Relaxed structures from a DFT study of interstitial Ni in Al8SbAs7 (F-43m)

They can include metastable forms and reference structures, such as a clean host or a free molecule. Learned potentials proposed many of the starting structures, and made any amorphous part.

A periodic cell (Al32As28NiSb4), relaxed in HSE06 with forces of up to 0.13 eV/Å left:
65
Lattice="0 11.485 0 -11.485 0 0 0 0 11.485" pbc="T T T"
As -5.774 0.025 0.028
Sb -0.012 0.01 0.013
As -8.632 2.89 0.011
As -2.885 2.884 0.022
Sb -5.75 5.753 0.002
As -0.026 5.775 0.026
As -8.632 8.632 0.032
As -2.89 8.634 0.009
Al -1.449 4.321 1.45
Al -4.327 1.449 1.453
Al -10.007 1.507 1.511
Al -7.247 4.262 1.503
Al -10.065 7.193 1.457
Al -4.259 7.246 1.503
Al -1.514 10.008 1.512
Al -7.196 10.062 1.457
As -8.634 0.005 2.891
As -2.89 0.022 2.89
As -5.752 2.886 2.889
As -0.02 2.886 2.888
As -2.883 5.75 2.886
As -8.623 5.757 2.878
As -5.755 8.623 2.876
As -0.009 8.633 2.887
Al -7.248 1.497 4.263
Al -1.453 1.45 4.327
Al -9.994 4.257 4.26
Al -4.324 4.323 4.324
Al -7.186 7.185 4.308
Al -1.499 7.246 4.261
Al -4.26 9.992 4.261
Al -10.104 10.097 4.328
As -8.631 8.642 5.686
Sb -5.753 0.002 5.756
As -0.029 0.027 5.776
As -8.623 2.875 5.757
As -2.888 2.887 5.752
As -5.76 5.76 5.76
Sb 0.001 5.756 5.755
As -2.874 8.622 5.756
Al -10.068 1.455 7.197
Al -7.185 4.303 7.187
Al -1.502 4.262 7.247
Al -4.307 7.184 7.186
Al -1.457 10.062 7.197
Al -4.261 1.499 7.25
Al -10.02 7.264 7.266
Al -7.267 10.024 7.265
Ni -7.649 7.646 7.631
As -8.635 0.036 8.636
As -2.889 0.005 8.634
As -5.756 2.875 8.626
As -0.01 2.889 8.632
As -8.634 5.688 8.638
As -2.877 5.757 8.624
As -5.692 8.637 8.63
As -0.033 8.634 8.635
Al -1.509 1.506 10.008
Al -4.256 4.255 9.996
Al -7.262 7.258 10.021
Al -9.998 9.997 10
Al -7.197 1.454 10.069
Al -10.101 4.322 10.1
Al -1.458 7.194 10.066
Al -4.33 10.095 10.1

A periodic cell (Al32As28NiSb4, charge -1, net moment 1 μB), relaxed in HSE06:
65
Lattice="0 11.485 0 -11.485 0 0 0 0 11.485" pbc="T T T"
As -5.776 0.023 0.026
As -8.633 2.894 0.011
As -2.876 2.881 0.018
As -0.02 5.779 0.021
As -2.893 8.634 0.01
As -8.626 8.638 0.063
Al -1.448 4.317 1.448
Al -4.319 1.448 1.451
Al -10.006 1.499 1.502
Al -7.246 4.253 1.506
Al -10.063 7.198 1.473
Al -4.256 7.244 1.503
Al -1.502 10.005 1.503
Al -7.197 10.063 1.479
As -8.635 0.009 2.896
As -2.88 0.018 2.881
As -5.743 2.879 2.883
As -0.018 2.88 2.877
As -2.88 5.745 2.88
As -8.618 5.753 2.876
As -5.748 8.62 2.877
As -0.009 8.634 2.894
Al -9.991 4.249 4.249
Al -1.45 1.447 4.319
Al -7.248 1.5 4.256
Al -4.318 4.312 4.319
Al -7.185 7.181 4.302
Al -1.503 7.244 4.256
Al -4.253 9.989 4.254
Al -10.084 10.077 4.338
As -8.62 2.875 5.746
As -2.883 2.879 5.744
As -8.619 8.623 5.683
As -2.876 8.62 5.748
As -0.025 0.023 5.777
Sb -11.483 5.748 5.75
As -5.751 5.75 5.753
Sb -5.755 11.481 5.755
Al -10.068 1.473 7.199
Al -4.256 1.499 7.248
Al -7.183 4.288 7.183
Al -1.506 4.252 7.246
Al -4.3 7.182 7.186
Al -1.479 10.063 7.198
Al -10.044 7.269 7.272
Al -7.278 10.042 7.279
Ni -7.812 7.808 7.814
As -2.895 0.009 8.636
As -8.637 0.07 8.638
As -5.746 2.875 8.621
As -0.01 2.894 8.634
As -8.615 5.681 8.615
As -2.875 5.753 8.619
As -5.682 8.624 8.62
As -0.062 8.638 8.626
Al -1.502 1.5 10.007
Al -4.248 4.248 9.991
Al -7.273 7.271 10.044
Al -9.958 9.956 9.959
Al -7.198 1.473 10.069
Al -10.08 4.332 10.081
Al -1.472 7.198 10.064
Al -4.337 10.076 10.085
Sb -5.75 5.749 11.482
Sb -11.47 11.47 11.47

A periodic cell (Al32As28NiSb4, charge -2), relaxed in HSE06:
65
Lattice="0 11.485 0 -11.485 0 0 0 0 11.485" pbc="T T T"
As -5.767 0.014 0.018
As -8.639 2.896 0.03
As -2.84 2.85 0.009
As -0.001 5.779 0.002
As -2.88 8.649 0.025
As -8.597 8.637 0.164
Al -10.067 1.415 1.416
Al -4.306 1.437 1.439
Al -1.428 4.315 1.43
Al -1.405 10.086 1.407
Al -7.23 4.252 1.494
Al -10.066 7.198 1.487
Al -4.246 7.237 1.486
Al -7.183 10.082 1.514
As -2.848 0.007 2.849
As -0.007 2.85 2.841
As -8.646 0.028 2.898
As -5.736 2.87 2.88
As -8.608 5.737 2.869
As -2.871 5.739 2.872
As -5.727 8.611 2.875
As -0.023 8.649 2.881
Al -9.98 4.22 4.217
Al -1.485 7.237 4.247
Al -4.229 9.986 4.23
Al -1.438 1.437 4.307
Al -7.234 1.482 4.261
Al -4.317 4.313 4.317
Al -7.181 7.178 4.293
Al -10.059 10.05 4.339
As -8.612 2.866 5.73
As -2.878 2.87 5.737
Sb -11.459 5.724 5.722
As -5.747 5.745 5.749
As -8.604 8.595 5.685
As -2.873 8.611 5.727
Sb -5.746 11.443 5.748
As -0.018 0.014 5.769
Al -10.085 1.497 7.193
Al -4.259 1.482 7.235
Al -7.175 4.274 7.176
Al -1.493 4.252 7.231
Al -4.29 7.178 7.183
Al -1.514 10.082 7.184
Al -10.089 7.29 7.287
Al -7.32 10.076 7.321
Ni -8.047 8.017 8.052
As -2.897 0.029 8.648
As -8.648 0.172 8.649
As -5.729 2.866 8.614
As -0.028 2.896 8.641
As -8.584 5.684 8.585
As -2.867 5.736 8.609
As -5.683 8.595 8.605
As -0.163 8.637 8.598
Al -9.431 9.425 9.433
Al -4.215 4.219 9.981
Al -10.045 4.337 10.047
Al -1.415 1.415 10.068
Al -7.192 1.497 10.087
Al -1.486 7.198 10.067
Al -7.286 7.289 10.091
Al -4.337 10.049 10.06
Sb -11.262 11.287 11.262
Sb -5.719 5.724 11.46

A periodic cell (Al32As28NiSb4, charge +4), relaxed in HSE06 with forces of up to 0.13 eV/Å left:
65
Lattice="0 11.485 0 -11.485 0 0 0 0 11.485" pbc="T T T"
As -5.784 0.001 0.011
Sb -5.756 5.741 0.022
As -8.637 8.618 0.025
Sb -0.067 11.347 0.044
As -2.963 2.867 0.102
Ni -0.941 2.004 0.923
Al -1.448 4.456 1.425
Al -10.091 7.189 1.433
Al -7.197 10.06 1.426
Al -4.414 1.383 1.502
Al -9.954 1.605 1.479
Al -7.254 4.24 1.503
Al -4.272 7.258 1.51
Al -1.607 9.906 1.588
As -8.614 5.785 2.835
As -2.919 0.007 2.898
As -5.78 2.878 2.895
As -0.119 2.863 2.943
As -2.933 5.735 2.912
As -5.8 8.621 2.887
As -0.014 8.602 2.892
As -8.699 11.463 2.858
Al -7.287 1.512 4.23
Al -9.928 4.303 4.219
Al -4.364 4.298 4.345
Al -7.197 7.177 4.329
Al -1.53 7.259 4.252
Al -4.282 9.972 4.26
Al -10.115 10.05 4.337
Al -1.522 1.382 4.394
Sb -0.044 5.742 5.732
As -5.769 5.753 5.749
As -8.639 8.629 5.724
Sb -5.785 0.001 5.762
As -0.032 0.001 5.764
As -8.649 2.867 5.75
As -2.916 2.877 5.76
As -2.91 8.622 5.776
Al -10.092 1.434 7.163
Al -1.523 4.241 7.234
Al -7.187 4.328 7.165
Al -9.971 7.25 7.226
Al -4.348 7.178 7.176
Al -7.266 9.979 7.247
Al -1.447 10.058 7.175
Al -4.251 1.511 7.267
As -8.614 0.057 8.592
As -11.467 2.911 8.601
As -5.773 2.868 8.627
As -8.624 5.742 8.602
As -2.856 5.785 8.593
As -5.746 8.629 8.618
As -0.047 8.614 8.612
As -2.878 11.462 8.676
Al -1.504 1.609 9.933
Al -4.24 4.303 9.906
Al -9.906 9.965 9.881
Al -10.066 4.349 10.046
Al -7.247 7.25 9.952
Al -7.182 1.433 10.071
Al -1.454 7.189 10.071
Al -4.357 10.05 10.094
As -8.622 2.91 11.444
As -0.004 5.777 11.467
As -2.914 8.602 11.478

A periodic cell (Al32As28NiSb4, charge +3, net moment 1 μB), relaxed in HSE06 with forces of up to 0.10 eV/Å left:
65
Lattice="0 11.485 0 -11.485 0 0 0 0 11.485" pbc="T T T"
Sb -5.732 5.705 0.004
As -8.609 8.592 0.008
As -5.763 11.466 0.008
As -2.94 2.866 0.068
Ni -0.942 1.941 0.94
Al -1.456 4.456 1.446
Al -10.064 7.176 1.433
Al -7.184 10.041 1.428
Al -4.381 1.375 1.486
Al -9.933 1.555 1.5
Al -7.23 4.229 1.498
Al -4.278 7.248 1.513
Al -1.563 9.911 1.563
As -8.591 5.761 2.835
As -5.755 2.856 2.889
As -0.078 2.865 2.933
As -2.92 5.737 2.913
As -5.775 8.608 2.879
As -0.001 8.582 2.891
As -8.659 11.437 2.868
As -2.894 11.469 2.89
Al -7.256 1.502 4.252
Al -9.909 4.304 4.255
Al -4.344 4.288 4.341
Al -7.176 7.164 4.322
Al -1.512 7.249 4.278
Al -10.091 10.028 4.337
Al -4.264 9.962 4.269
Al -1.491 1.373 4.38
As -8.623 2.85 5.748
As -5.753 5.734 5.749
Sb -0.016 5.703 5.724
As -8.622 8.6 5.731
Sb -5.756 11.453 5.747
As -2.893 2.857 5.752
As -2.882 8.606 5.772
As -0.01 11.467 5.76
Al -10.067 1.416 7.164
Al -1.5 4.227 7.234
Al -7.172 4.309 7.171
Al -9.977 7.228 7.232
Al -4.325 7.164 7.176
Al -7.241 9.965 7.242
Al -1.428 10.041 7.182
Al -4.247 1.503 7.261
As -8.589 0.028 8.585
As -11.462 2.872 8.605
As -5.752 2.85 8.619
As -8.615 5.71 8.61
As -2.839 5.76 8.588
As -5.737 8.598 8.619
As -0.012 8.593 8.608
As -2.874 11.435 8.654
Al -1.498 1.553 9.945
Al -4.248 4.302 9.919
Al -9.891 9.953 9.9
Al -7.232 7.227 9.985
Al -7.165 1.415 10.064
Al -10.062 4.315 10.057
Al -1.435 7.173 10.063
Al -4.342 10.027 10.088
As -8.607 2.875 11.455
As -11.477 5.759 11.474
As -2.895 8.582 11.481
Sb -0.01 11.298 11.479

A periodic cell (Al32As28NiSb4, charge +2, net moment 2 μB), relaxed in DD-RSH-CAM:
65
Lattice="0 11.485 0 -11.485 0 0 0 0 11.485" pbc="T T T"
As -11.484 5.744 0.014
As -5.737 11.483 0.013
Al -4.29 1.439 1.415
Al -7.319 4.162 1.399
Al -1.44 4.296 1.418
Al -10.041 7.191 1.415
Al -4.146 7.336 1.373
Al -7.186 10.042 1.418
Al -10.013 1.469 1.513
Al -1.459 10.022 1.504
As -2.878 0.006 2.868
As -5.731 2.916 2.878
As -0.007 2.882 2.872
As -2.924 5.736 2.873
As -8.563 5.75 2.878
Ni -5.725 5.759 2.866
As -11.476 8.601 2.868
As -5.745 8.56 2.873
As -8.6 11.475 2.872
Al -1.408 1.405 4.3
Al -7.257 1.503 4.261
Al -9.978 4.225 4.261
Al -1.507 7.249 4.254
Al -4.231 9.976 4.255
Al -10.077 10.072 4.299
Al -4.212 4.194 4.434
Al -7.286 7.271 4.433
As -5.74 5.742 5.707
Sb 0 5.74 5.709
As -11.482 11.483 5.748
Sb -5.742 11.482 5.71
As -2.806 2.803 5.804
As -8.622 2.86 5.761
As -2.86 8.622 5.75
As -8.679 8.676 5.804
Al -10.059 1.423 7.184
Al -7.192 4.29 7.168
Al -4.289 7.192 7.165
Al -1.426 10.056 7.177
Al -4.27 1.461 7.252
Al -1.462 4.263 7.253
Al -10.02 7.211 7.252
Al -7.217 10.018 7.254
As -8.609 0.011 8.614
As -11.471 2.873 8.616
As -5.747 2.878 8.611
As -8.604 5.733 8.611
As -2.875 5.75 8.61
As -5.731 8.605 8.61
As -0.001 8.617 8.607
As -2.866 11.48 8.608
Al -7.162 1.411 10.041
Al -1.487 1.49 9.978
Al -4.222 4.224 9.984
Al -10.07 4.319 10.042
Al -1.405 7.163 10.03
Al -7.258 7.259 9.984
Al -9.991 9.995 9.978
Al -4.319 10.075 10.03
As -8.669 2.812 11.434
As -2.794 8.687 11.413
Sb -11.475 0.006 11.465
As -2.858 2.864 11.481
Sb -5.739 5.743 11.477
As -8.617 8.624 11.481

A periodic cell (Al32As28NiSb4, charge +1, net moment 1 μB), relaxed in DD-RSH-CAM with forces of up to 0.13 eV/Å left:
65
Lattice="0 11.485 0 -11.485 0 0 0 0 11.485" pbc="T T T"
As -5.754 0.003 0.001
Sb -0.031 0.027 0.01
As -2.904 2.911 0.04
As 0.001 5.759 -0.001
As -8.657 8.664 0.035
Al -4.312 1.397 1.438
Al -1.39 4.311 1.439
Al -10.072 7.184 1.445
Al -7.176 10.069 1.447
Al -10.006 1.488 1.503
Al -7.329 4.235 1.458
Al -4.227 7.287 1.469
Al -1.499 10.002 1.499
Ni -4.819 4.798 2.012
As -8.624 0.003 2.883
As -2.869 0.005 2.885
As -5.776 2.798 2.912
As 0 2.869 2.888
As -8.624 5.76 2.874
As -2.778 5.778 2.929
As -5.745 8.616 2.871
As 0.001 8.637 2.879
Al -1.423 1.421 4.319
Al -7.328 1.486 4.33
Al -10.01 4.27 4.256
Al -7.172 7.176 4.314
Al -1.476 7.34 4.334
Al -4.267 10.008 4.252
Al -10.056 10.06 4.328
Al -4.272 4.293 4.434
Sb -5.754 0.019 5.741
Sb -0.016 5.762 5.745
As -8.611 8.612 5.734
As 0.001 0.002 5.757
As -2.844 2.841 5.775
As -8.658 2.909 5.789
As -5.746 5.754 5.768
As -2.904 8.666 5.791
Al -10.081 1.441 7.202
Al -7.182 4.325 7.198
Al -1.491 4.264 7.248
Al -10.001 7.244 7.234
Al -4.322 7.186 7.197
Al -7.249 10.007 7.228
Al -1.44 10.084 7.206
Al -4.267 1.489 7.253
As -8.625 0.009 8.612
As -2.883 0.02 8.64
As -5.758 2.874 8.621
As -0.013 2.89 8.633
As -8.627 5.756 8.623
As -2.869 5.763 8.616
As -5.749 8.639 8.616
As -0.004 8.627 8.612
Al -7.183 1.424 10.048
Al -1.517 1.526 10.014
Al -4.258 4.263 9.973
Al -1.425 7.184 10.047
Al -7.333 7.344 9.961
Al -10.025 10.027 9.999
Al -10.065 4.322 10.056
Al -4.322 10.065 10.06
Sb -5.808 5.807 11.379
As -8.646 2.847 11.457
As -2.856 8.633 11.461

A periodic cell (Al32As28NiSb4), relaxed in DD-RSH-CAM with forces of up to 0.18 eV/Å left:
65
Lattice="0 11.485 0 -11.485 0 0 0 0 11.485" pbc="T T T"
As -5.773 0.024 0.027
Sb -0.015 0.013 0.016
As -8.632 2.888 0.01
As -2.885 2.884 0.022
Sb -5.747 5.751 0.006
As -0.025 5.773 0.025
As -8.63 8.63 0.027
As -2.888 8.633 0.009
Al -1.448 4.322 1.45
Al -4.328 1.449 1.453
Al -10.006 1.509 1.512
Al -7.247 4.26 1.504
Al -10.065 7.193 1.455
Al -4.257 7.247 1.505
Al -1.514 10.007 1.513
Al -7.197 10.062 1.455
As -8.634 0.006 2.889
As -2.89 0.022 2.89
As -5.751 2.887 2.889
As -0.02 2.886 2.888
As -2.884 5.748 2.887
As -8.622 5.758 2.878
As -5.756 8.623 2.875
As -0.009 8.633 2.885
Al -7.249 1.498 4.261
Al -1.453 1.45 4.328
Al -9.993 4.256 4.26
Al -4.327 4.325 4.327
Al -7.189 7.188 4.311
Al -1.501 7.247 4.259
Al -4.259 9.991 4.261
Al -10.103 10.096 4.325
As -8.636 8.645 5.689
Sb -5.75 0.006 5.753
As -0.028 0.025 5.774
As -8.622 2.874 5.758
As -2.889 2.888 5.751
As -5.763 5.763 5.763
Sb -0.003 5.754 5.753
As -2.874 8.622 5.758
Al -10.067 1.452 7.197
Al -7.188 4.305 7.19
Al -1.503 4.26 7.247
Al -4.309 7.187 7.189
Al -1.454 10.062 7.197
Al -4.259 1.5 7.251
Al -10.019 7.259 7.26
Al -7.262 10.023 7.26
Ni -7.656 7.653 7.638
As -8.632 0.03 8.633
As -2.887 0.006 8.634
As -5.757 2.875 8.625
As -0.01 2.887 8.631
As -8.637 5.692 8.64
As -2.876 5.758 8.623
As -5.695 8.64 8.634
As -0.028 8.632 8.633
Al -1.51 1.507 10.007
Al -4.256 4.255 9.995
Al -7.257 7.253 10.02
Al -10.002 10.001 10.004
Al -7.197 1.452 10.069
Al -10.099 4.32 10.098
Al -1.456 7.194 10.066
Al -4.327 10.094 10.098

A periodic cell (Al32As28NiSb4, charge -1, net moment 1 μB), relaxed in DD-RSH-CAM:
65
Lattice="0 11.485 0 -11.485 0 0 0 0 11.485" pbc="T T T"
As -5.773 0.023 0.026
As -8.632 2.892 0.009
As -2.876 2.881 0.018
Sb -5.748 5.746 0.001
As -0.019 5.776 0.02
As -2.891 8.633 0.008
As -8.626 8.637 0.054
Al -1.449 4.317 1.45
Al -4.318 1.449 1.453
Al -10.004 1.502 1.504
Al -7.248 4.251 1.508
Al -10.063 7.197 1.469
Al -4.255 7.246 1.505
Al -1.504 10.002 1.505
Al -7.197 10.062 1.475
As -8.634 0.008 2.893
As -2.88 0.019 2.881
As -5.744 2.881 2.885
As -0.018 2.881 2.877
As -2.881 5.746 2.881
As -8.619 5.754 2.876
As -5.75 8.621 2.876
As -0.007 8.633 2.892
Al -9.99 4.247 4.248
Al -1.452 1.449 4.319
Al -7.25 1.501 4.255
Al -4.32 4.314 4.321
Al -7.187 7.183 4.302
Al -1.504 7.246 4.254
Al -4.252 9.988 4.253
Al -10.083 10.076 4.335
As -8.621 2.875 5.747
As -2.885 2.881 5.744
Sb -0.002 5.746 5.748
As -8.623 8.624 5.687
As -2.875 8.621 5.75
As -0.025 0.023 5.774
As -5.754 5.754 5.755
Sb -5.752 11.484 5.752
Al -10.067 1.468 7.198
Al -1.508 4.25 7.249
Al -7.185 4.289 7.185
Al -4.3 7.184 7.188
Al -1.475 10.062 7.198
Al -4.255 1.5 7.25
Al -10.043 7.263 7.266
Al -7.272 10.039 7.272
Ni -7.823 7.817 7.824
As -2.892 0.008 8.635
As -8.635 0.061 8.636
As -5.747 2.875 8.621
As -0.007 2.892 8.633
As -8.617 5.687 8.617
As -2.875 5.754 8.62
As -5.686 8.625 8.623
As -0.054 8.636 8.626
Al -1.504 1.502 10.004
Al -4.247 4.247 9.99
Al -7.266 7.264 10.043
Al -9.968 9.965 9.968
Al -7.197 1.468 10.068
Al -10.079 4.329 10.08
Al -1.468 7.197 10.064
Al -4.334 10.076 10.084
Sb -11.476 11.475 11.476

A periodic cell (Al32As28NiSb4, charge -1, net moment 1 μB), relaxed in DD-RSH-CAM with forces of up to 0.12 eV/Å left:
65
Lattice="0 11.485 0 -11.485 0 0 0 0 11.485" pbc="T T T"
As -5.786 0.039 0.043
As -2.837 2.843 0.02
As -8.645 2.905 0.043
Sb -5.691 5.686 0.014
As -0.03 5.796 0.03
As -2.892 8.651 0.037
As -8.589 8.631 0.158
Al -10.053 1.423 1.428
Al -1.446 4.315 1.447
Al -1.424 10.065 1.425
Al -4.311 1.451 1.456
Al -7.246 4.256 1.526
Al -10.074 7.204 1.499
Al -4.254 7.242 1.512
Al -7.189 10.087 1.527
As -2.845 0.018 2.846
As -0.018 2.843 2.837
As -8.65 0.04 2.909
As -5.741 2.885 2.898
As -2.889 5.739 2.89
As -8.621 5.753 2.885
As -5.743 8.619 2.887
As -0.035 8.65 2.893
Al -9.983 4.205 4.201
Al -4.215 9.982 4.215
Al -7.244 1.506 4.271
Al -1.455 1.451 4.312
Al -4.342 4.336 4.343
Al -7.206 7.202 4.31
Al -1.511 7.242 4.254
Al -10.109 10.099 4.326
As -8.622 2.886 5.745
As -2.898 2.885 5.742
Sb -0.014 5.686 5.692
As -8.662 8.638 5.693
As -2.886 8.619 5.742
Sb -5.717 11.472 5.718
As -0.043 0.039 5.787
As -5.779 5.78 5.78
Al -10.094 1.516 7.195
Al -4.27 1.507 7.245
Al -7.202 4.3 7.202
Al -1.525 4.255 7.247
Al -10.159 7.246 7.248
Al -4.308 7.202 7.207
Al -1.528 10.086 7.19
Al -7.29 10.141 7.291
Ni -8.009 7.999 8.008
As -8.634 0.183 8.635
As -5.745 2.886 8.623
As -0.041 2.905 8.646
As -8.64 5.7 8.641
As -2.884 5.753 8.621
As -0.159 8.631 8.591
As -2.908 0.041 8.651
As -5.692 8.638 8.663
Al -9.63 9.635 9.631
Al -4.199 4.204 9.984
Al -1.427 1.424 10.053
Al -7.195 1.516 10.095
Al -10.099 4.324 10.1
Al -1.501 7.205 10.074
Al -4.324 10.098 10.11
Al -7.247 7.246 10.159
Sb -11.282 11.294 11.282

A periodic cell (Al32As28NiSb4, charge -2), relaxed in DD-RSH-CAM:
65
Lattice="0 11.485 0 -11.485 0 0 0 0 11.485" pbc="T T T"
As -5.765 0.014 0.019
As -2.837 2.848 0.01
As -8.638 2.895 0.032
As -0.001 5.777 0.001
As -2.877 8.649 0.026
As -8.593 8.637 0.159
Al -10.067 1.414 1.414
Al -4.306 1.438 1.441
Al -1.43 4.316 1.431
Al -1.404 10.087 1.405
Al -7.231 4.253 1.497
Al -10.067 7.198 1.484
Al -4.247 7.238 1.488
Al -7.182 10.084 1.514
As -2.846 0.008 2.847
As -0.008 2.848 2.839
As -8.646 0.031 2.897
As -5.736 2.872 2.881
As -8.609 5.74 2.87
As -2.872 5.74 2.874
As -5.73 8.612 2.876
As -0.024 8.649 2.879
Al -9.981 4.218 4.215
Al -1.486 7.237 4.248
Al -4.228 9.986 4.228
Al -1.44 1.438 4.307
Al -7.234 1.483 4.262
Al -4.318 4.315 4.319
Al -7.185 7.181 4.296
Al -10.061 10.052 4.333
As -8.613 2.867 5.732
As -2.88 2.872 5.737
Sb -11.459 5.723 5.721
As -8.612 8.601 5.688
As -2.874 8.612 5.729
Sb -5.747 11.441 5.749
As -0.018 0.014 5.766
As -5.75 5.748 5.752
Al -10.087 1.495 7.193
Al -4.26 1.484 7.236
Al -7.179 4.277 7.18
Al -1.495 4.252 7.232
Al -4.294 7.182 7.187
Al -1.514 10.083 7.184
Al -10.082 7.287 7.285
Al -7.32 10.067 7.321
Ni -8.038 8.005 8.043
As -2.896 0.031 8.647
As -8.647 0.167 8.649
As -5.731 2.867 8.615
As -0.029 2.895 8.64
As -8.59 5.687 8.591
As -2.868 5.739 8.61
As -5.686 8.6 8.613
As -0.157 8.636 8.594
Al -9.43 9.423 9.432
Al -4.213 4.217 9.982
Al -10.047 4.331 10.048
Al -1.413 1.415 10.068
Al -7.192 1.495 10.088
Al -1.484 7.198 10.067
Al -7.284 7.286 10.084
Al -4.331 10.051 10.062
Sb -11.255 11.282 11.256
Sb -5.718 5.723 11.46

A periodic cell (Al32As28NiSb4, charge +4), relaxed in DD-RSH-CAM:
65
Lattice="0 11.485 0 -11.485 0 0 0 0 11.485" pbc="T T T"
Sb -5.764 5.732 0.015
As -8.635 8.612 0.014
As -5.782 11.483 0.008
As -2.961 2.879 0.061
Ni -0.942 1.989 0.926
Al -10.084 7.192 1.437
Al -7.2 10.059 1.423
Al -4.41 1.392 1.486
Al -9.906 1.532 1.518
Al -7.258 4.244 1.505
Al -1.483 4.505 1.46
Al -4.269 7.275 1.509
Al -1.572 9.936 1.556
As -8.608 5.792 2.845
As -2.906 0.016 2.888
As -5.773 2.882 2.887
As -0.08 2.887 2.946
As -2.957 5.761 2.933
As -5.804 8.629 2.886
As -0.019 8.609 2.888
As -8.661 11.443 2.887
Al -7.274 1.509 4.227
Al -9.921 4.321 4.243
Al -4.257 9.977 4.25
Al -7.197 7.182 4.337
Al -1.524 7.266 4.257
Al -10.107 10.045 4.339
Al -1.506 1.397 4.392
Al -4.378 4.305 4.353
Sb -0.041 5.731 5.741
As -8.648 8.621 5.737
Sb -5.788 0.006 5.755
As -8.642 2.867 5.753
As -2.917 2.884 5.751
As -5.78 5.753 5.76
As -2.901 8.622 5.78
As -0.028 11.484 5.759
Al -10.086 1.429 7.164
Al -1.524 4.243 7.239
Al -7.196 4.325 7.174
Al -9.994 7.248 7.236
Al -4.354 7.181 7.176
Al -7.263 9.979 7.24
Al -1.446 10.063 7.178
Al -4.254 1.514 7.254
As -8.609 0.047 8.592
As -11.484 2.889 8.602
As -5.781 2.874 8.63
As -8.648 5.728 8.618
As -2.859 5.793 8.589
As -5.761 8.618 8.619
As -0.039 8.622 8.615
As -2.92 11.45 8.632
Al -1.535 1.527 9.883
Al -4.248 4.318 9.905
Al -9.904 9.957 9.891
Al -7.254 7.245 9.97
Al -7.188 1.431 10.074
Al -10.087 4.33 10.061
Al -1.453 7.198 10.068
Al -4.367 10.048 10.08
As -8.63 2.896 11.462
As -0.013 5.784 11.477
As -2.914 8.618 11.477
Sb -0.024 11.351 11.482

A periodic cell (Al32As28NiSb4, charge +4), relaxed in DD-RSH-CAM with forces of up to 0.20 eV/Å left:
65
Lattice="0 11.485 0 -11.485 0 0 0 0 11.485" pbc="T T T"
As -2.924 2.909 0.033
Sb -5.758 5.74 0.013
As -8.624 8.608 0.009
Ni -1.419 1.405 1.393
Al -4.448 1.459 1.444
Al -1.464 4.442 1.442
Al -10.087 7.194 1.421
Al -7.207 10.08 1.417
Al -9.941 1.53 1.501
Al -7.265 4.258 1.499
Al -4.246 7.297 1.498
Al -1.503 9.952 1.482
As -8.623 5.792 2.839
As -2.927 0.015 2.906
As -5.78 2.906 2.9
As -0.056 2.906 2.903
As -2.927 5.761 2.906
As -11.481 8.638 2.875
As -5.809 8.623 2.862
As -8.647 11.473 2.88
Al -7.279 1.515 4.224
Al -9.927 4.313 4.248
Al -1.52 7.299 4.223
Al -4.361 4.331 4.341
Al -7.2 7.176 4.33
Al -4.298 9.935 4.274
Al -10.08 10.069 4.332
Al -1.465 1.457 4.428
Sb -0.035 5.741 5.736
As -8.636 8.628 5.724
Sb -5.776 0.029 5.755
As -0.019 0.006 5.758
As -8.641 2.876 5.767
As -2.92 2.905 5.759
As -5.771 5.761 5.75
As -2.885 8.625 5.788
Al -10.09 1.44 7.174
Al -7.188 4.333 7.167
Al -1.519 4.258 7.245
Al -4.351 7.176 7.18
Al -9.985 7.261 7.228
Al -7.251 9.98 7.231
Al -1.439 10.081 7.187
Al -4.246 1.514 7.26
As -8.6 0.048 8.579
As -5.789 2.875 8.619
As -0.001 2.901 8.609
As -8.639 5.728 8.618
As -2.861 5.791 8.602
As -5.746 8.628 8.615
As -0.032 8.608 8.603
As -2.901 11.474 8.626
Al -1.521 1.532 9.921
Al -4.274 4.313 9.905
Al -9.879 9.918 9.858
Al -7.247 7.261 9.966
Al -7.195 1.44 10.069
Al -10.083 4.329 10.062
Al -1.442 7.193 10.067
Al -4.351 10.069 10.06
Sb -11.406 11.431 11.384
As -5.779 0.006 11.483
As -8.631 2.9 11.466
As -0.014 5.769 11.478
As -2.896 8.637 11.46

A periodic cell (Al32As28NiSb4, charge +3, net moment 1 μB), relaxed in DD-RSH-CAM with forces of up to 0.17 eV/Å left:
65
Lattice="0 11.485 0 -11.485 0 0 0 0 11.485" pbc="T T T"
As -2.886 2.876 0.037
Sb -5.729 5.713 0.003
As -8.597 8.599 0.016
Al -4.433 1.438 1.442
Ni -1.4 1.378 1.406
Al -1.442 4.43 1.448
Al -10.057 7.173 1.424
Al -7.179 10.063 1.436
Al -9.923 1.515 1.503
Al -7.244 4.244 1.495
Al -4.243 7.277 1.501
Al -1.488 9.921 1.484
As -8.608 5.756 2.846
As -5.762 2.889 2.896
As -0.038 2.887 2.894
As -2.907 5.752 2.897
As -11.463 8.608 2.87
As -5.775 8.602 2.865
As -8.625 11.459 2.879
As -2.907 11.477 2.9
Al -7.248 1.489 4.248
Al -1.497 7.274 4.249
Al -9.914 4.287 4.281
Al -4.34 4.319 4.334
Al -7.185 7.159 4.321
Al -4.295 9.928 4.302
Al -10.061 10.048 4.323
Al -1.446 1.439 4.431
Sb -0.015 5.718 5.718
As -8.617 8.608 5.726
Sb -5.75 11.481 5.739
As -8.605 2.851 5.753
As -2.903 2.89 5.757
As -5.755 5.745 5.752
As -2.872 8.599 5.766
As -11.476 11.472 5.76
Al -10.058 1.432 7.172
Al -4.244 1.489 7.249
Al -1.493 4.245 7.242
Al -7.169 4.308 7.173
Al -9.979 7.243 7.227
Al -4.324 7.16 7.182
Al -7.232 9.972 7.229
Al -1.438 10.059 7.173
As -8.591 0.023 8.585
As -11.464 2.881 8.611
As -5.751 2.853 8.61
As -8.61 5.724 8.607
As -2.849 5.754 8.604
As -5.734 8.607 8.61
As -0.02 8.598 8.59
As -2.885 11.454 8.616
Al -1.501 1.507 9.92
Al -4.258 4.281 9.931
Al -9.873 9.898 9.876
Al -7.223 7.246 9.988
Al -7.175 1.43 10.056
Al -10.054 4.324 10.05
Al -1.426 7.172 10.052
Al -4.33 10.046 10.054
Sb -11.393 11.409 11.384
As -8.616 2.883 11.459
As -11.477 5.755 11.474
As -2.877 8.608 11.454
As -5.764 11.471 11.471
